Calculated properties

Compound  Symmetry  Theory  Result
RuSb2Te  Immm  r2SCAN+rVV10  5s-projected electron count per Te site in the occupied bands 1.8; occupied Te 5s band centre relative to EF -12.20 eV; 5p-projected electron count per Te site in the occupied bands 3.9; occupied Te 5p band centre relative to EF -4.02 eV
SrYAg2  P4/mmm  r²SCAN  4d-projected electron count per Y site in the occupied bands 2.3; occupied Y 4d band centre relative to EF -1.82 eV; 4d-projected electron count per Ag site in the occupied bands 9.8; occupied Ag 4d band centre relative to EF -5.10 eV
Cs4CeAc3Se8  R-3m  r2SCAN+rVV10  5f-projected electron count per Ac site in the occupied bands 0.4; occupied Ac 5f band center relative to the valence band maximum -2.15 eV; 4p-projected electron count per Se site in the occupied bands 4.8; occupied Se 4p band center relative to the valence band maximum -2.34 eV
CaNi2RuO6  R3  r2SCAN+U  3d-projected electron count per Ni site in the occupied bands 8.1; occupied Ni 3d band center relative to the valence band maximum -3.24 eV; 4d-projected electron count per Ru site in the occupied bands 5.5; occupied Ru 4d band center relative to the valence band maximum -4.08 eV; 2p-projected electron count per O site in the occupied bands 5.0; occupied O 2p band center relative to the valence band maximum -3.15 eV
Fr5PaSe5  C2/m  r2SCAN+rVV10  6d-projected electron count per Pa site in the occupied bands 2.7; 5f-projected electron count per Pa site in the occupied bands 1.7; occupied Pa 5f band center relative to the valence band maximum -0.84 eV; 4p-projected electron count per Se site in the occupied bands 4.9; occupied Se 4p band center relative to the valence band maximum -1.20 eV
C10H10AgF6N4PS  P21212  r2SCAN+rVV10  2p-projected electron count per F site in the occupied bands 5.6; occupied F 2p band center relative to the valence band maximum -5.17 eV
LaZn3As3  P63/mmc  r²SCAN  5d-projected electron count per La site in the occupied bands 2.0; 4f-projected electron count per La site in the occupied bands 0.2; occupied La 4f band center relative to the valence band maximum -1.90 eV; 3d-projected electron count per Zn site in the occupied bands 10; occupied Zn 3d band center relative to the valence band maximum -7.39 eV; 4s-projected electron count per As site in the occupied bands 1.7
Ca4Pd4Ge3  C2/c  r²SCAN  4d-projected electron count per Pd site in the occupied bands 9.4; occupied Pd 4d band centre relative to EF -3.37 eV; 4s-projected electron count per Ge site in the occupied bands 1.6; occupied Ge 4s band centre relative to EF -8.78 eV; 4p-projected electron count per Ge site in the occupied bands 3.5; occupied Ge 4p band centre relative to EF -2.67 eV
Mg7Ag5In  Imm2  r²SCAN  4d-projected electron count per Ag site in the occupied bands 9.9; occupied Ag 4d band centre relative to EF -5.44 eV; 5s-projected electron count per In site in the occupied bands 1.6; occupied In 5s band centre relative to EF -5.65 eV; 5p-projected electron count per In site in the occupied bands 3.5; occupied In 5p band centre relative to EF -2.64 eV
BaCa4Pd5  P4/mmm  r²SCAN  5p-projected electron count per Ba site in the occupied bands 6.0; occupied Ba 5p band centre relative to EF -13.71 eV; 4d-projected electron count per Pd site in the occupied bands 9.7; occupied Pd 4d band centre relative to EF -2.51 eV
SrSn5  Immm  r²SCAN  5s-projected electron count per Sn site in the occupied bands 1.6; occupied Sn 5s band centre relative to EF -6.90 eV; 5p-projected electron count per Sn site in the occupied bands 2.6; occupied Sn 5p band centre relative to EF -2.82 eV
Sr2AgGe3  Fmmm  r²SCAN  4d-projected electron count per Ag site in the occupied bands 9.8; occupied Ag 4d band centre relative to EF -5.53 eV; 4s-projected electron count per Ge site in the occupied bands 1.5; occupied Ge 4s band centre relative to EF -8.90 eV; 4p-projected electron count per Ge site in the occupied bands 3.4; occupied Ge 4p band centre relative to EF -2.78 eV
Li4Rh2TlIn  P-4m2  r²SCAN  4d-projected electron count per Rh site in the occupied bands 8.7; occupied Rh 4d band centre relative to EF -1.82 eV; 6s-projected electron count per Tl site in the occupied bands 1.4; occupied Tl 6s band centre relative to EF -7.24 eV; 6p-projected electron count per Tl site in the occupied bands 2.4; occupied Tl 6p band centre relative to EF -2.39 eV
Pd13Cu3  Amm2  r²SCAN  4d-projected electron count per Pd site in the occupied bands 9.3; occupied Pd 4d band centre relative to EF -2.57 eV; 3d-projected electron count per Cu site in the occupied bands 9.8; occupied Cu 3d band centre relative to EF -1.93 eV
Rb4B9Se9  P-1  r²SCAN  4p-projected electron count per Rb site in the occupied bands 6.0; occupied Rb 4p band center relative to the valence band maximum -10.79 eV; 2p-projected electron count per B site in the occupied bands 2.4; 4p-projected electron count per Se site in the occupied bands 4.5; occupied Se 4p band center relative to the valence band maximum -2.21 eV
C9H6Br3F6N3O4S2  P-1  r2SCAN+rVV10  2p-projected electron count per N site in the occupied bands 3.3; occupied N 2p band center relative to the valence band maximum -5.16 eV; 3p-projected electron count per S site in the occupied bands 1.5; occupied S 3p band center relative to the valence band maximum -7.30 eV; 4p-projected electron count per Br site in the occupied bands 4.9; occupied Br 4p band center relative to the valence band maximum -2.91 eV
Zr3Zn3N  Fd-3m  r²SCAN  4d-projected electron count per Zr site in the occupied bands 3.1; occupied Zr 4d band centre relative to EF -2.10 eV; 3d-projected electron count per Zn site in the occupied bands 9.9; occupied Zn 3d band centre relative to EF -7.31 eV; 2p-projected electron count per N site in the occupied bands 4.1; occupied N 2p band centre relative to EF -4.86 eV
alpha-TeO2  -  r²SCAN  5s-projected electron count per Te site in the occupied bands 1.4; occupied Te 5s band center relative to the valence band maximum -8.04 eV; 5p-projected electron count per Te site in the occupied bands 1.8; occupied Te 5p band center relative to the valence band maximum -4.44 eV; 2p-projected electron count per O site in the occupied bands 5.0; occupied O 2p band center relative to the valence band maximum -2.83 eV
BePH3  C2  r2SCAN+rVV10  3p-projected electron count per P site in the occupied bands 3.5; occupied P 3p band center relative to the valence band maximum -3.02 eV; 1s-projected electron count per H site in the occupied bands 1.0; occupied H 1s band center relative to the valence band maximum -4.72 eV
Ba4NiRh2Zn  P-6m2  r2SCAN+rVV10  5p-projected electron count per Ba site in the occupied bands 6.0; occupied Ba 5p band centre relative to EF -13.95 eV; 3d-projected electron count per Ni site in the occupied bands 9.0; occupied Ni 3d band centre relative to EF -1.38 eV; 4d-projected electron count per Rh site in the occupied bands 8.9; occupied Rh 4d band centre relative to EF -1.99 eV
Ba3AgGa2  Cmmm  r²SCAN  5p-projected electron count per Ba site in the occupied bands 6.0; occupied Ba 5p band centre relative to EF -14.04 eV; 4d-projected electron count per Ag site in the occupied bands 9.9; occupied Ag 4d band centre relative to EF -4.85 eV; 4s-projected electron count per Ga site in the occupied bands 1.7; occupied Ga 4s band centre relative to EF -5.55 eV
TlIrBr6  C2/m  r2SCAN+rVV10  6s-projected electron count per Tl site in the occupied bands 1.3; occupied Tl 6s band center relative to the valence band maximum -5.81 eV; 6p-projected electron count per Tl site in the occupied bands 1.3; 5d-projected electron count per Ir site in the occupied bands 7.6; occupied Ir 5d band center relative to the valence band maximum -2.45 eV; 4p-projected electron count per Br site in the occupied bands 5.2
RaY2Si2O7F2  P-1  r²SCAN  2p-projected electron count per F site in the occupied bands 5.6; occupied F 2p band center relative to the valence band maximum -3.07 eV
La3Fe  P-1  r²SCAN  5d-projected electron count per La site in the occupied bands 2.3; occupied La 5d band centre relative to EF -1.42 eV; 4f-projected electron count per La site in the occupied bands 0.2; occupied La 4f band centre relative to EF -1.42 eV; 3d-projected electron count per Fe site in the occupied bands 7.0; occupied Fe 3d band centre relative to EF -1.74 eV